At the r²SCAN level, an O atom (bonded to 2 In, 1 Ga and 1 Zn; 2.89 Å from the defect) at an O vacancy holding one H (charge +1; as H on metal; the missing O was bonded to 2 In, 1 Ga and 1 Zn; nearest metals In at 2.0 Å, Zn at 2.2 Å, In at 2.8 Å, Ga at 3.3 Å and Ga at 3.5 Å) in amorphous InGaZnO4 quenched at 270 K/ps (remark: such values missed their lab check; a learned potential made the glass; includes a lasting rearrangement of the glass; the sign means little, as η is near 1) shows a quadrupole coupling C_Q of ¹⁷O of 2.84 MHz and a field-gradient asymmetry η of 0.97.